We ran HSE06 hybrid DFT on Cd substituting for Al (4-fold site) in Ca2Al2O5 in Ima2 (1 in 8) and found that its substitution energy is 8.07 eV.